tetragonal TiPt₆Sn (space group P4/mmm, no. 123), In replacing Sn, 1-in-4 replacement | PBEsol | mean density of states in a window of roughly ±0.4 eV centred on E_F 0.422 states/eV per atom
tetragonal PdNi₄Cu₄ (001) surface (space group I4/mmm, no. 139), slab thickness = 3.5 Å | optPBE-vdW (remark: doubtful: it includes the strain energy of another functional's geometry) | surface formation energy 1.82 J/m^2
trigonal TaNbCSe₂ (space group P3m1, no. 156), 2D form, 1 ML | r2SCAN+D3(BJ) | theoretical E_gap 0.00 eV
MgCdZnO3 (space group C2/m), Ag substituting for Mg, 1 in 6 | PBEsol | theoretical highest occupied to lowest unoccupied eigenvalue gap 0.084 eV
PdAuBi6 (space group R-3), (11-20) surface, 3.5 Å film | HSE06 | theoretical E_gap 0.00 eV
cubic Ru₃Sn₇ (space group Im-3m, no. 229), Cd replacing Ru, 1-in-12 replacement | r2SCAN | theoretical highest occupied to lowest unoccupied eigenvalue gap 0.000 eV
rhombohedral Co₂NiAl₄ (11-20) surface (space group R3m, no. 160), slab thickness = 5.4 Å | r2SCAN | ⟨d_NN⟩ 2.396 Å | geometric slab thickness excluding atomic radii 4.388 Å | min. internuclear distance 2.310 Å
rhombohedral Ca₃Cu₇MgZn (space group R3m, no. 160) | HSE06 | mean density of states in a window of roughly ±0.4 eV centred on E_F 0.400 states/eV per atom
ilmenite-type zinc metagermanate (10-11) surface, slab thickness = 12.4 Å | r2SCAN | surface formation energy 1.54 J/m^2
orthorhombic ScCuGa₂ (space group Cmcm, no. 63) | r2SCAN | volume 15.9 A^3/atom
Ba2PdAu3Ga4 (space group P-4m2), neutral Pd-on-Ga antisite (site 1 of 3), 30-atom cell, from the pure elements | PBEsol | E_f 0.34 eV
tetragonal Co₄Pt₅Ni₄ (100) surface (space group I4/m, no. 87), slab thickness = 9.4 Å | PBEsol | net magnetization 0.97 μB per atom